Calculated properties

HSE06 ΔSCF on r2SCAN+rVV10 geometries predicts that a Cl atom (bonded to Mo) of intact adsorbed MoO2Cl2 on hydroxyl-covered monoclinic HfO<sub>2</sub>(-111) with OH densities of 2.3 nm⁻² (terminal) and 2.3 nm⁻² (bridging) (surface coverage 0.76 nm⁻²) (remark: not checked against measurements) has a Cl 2p3/2 binding energy shift relative to Cl bonded to Mo in gas-phase MoO<sub>2</sub>Cl<sub>2</sub> of -2.48 eV.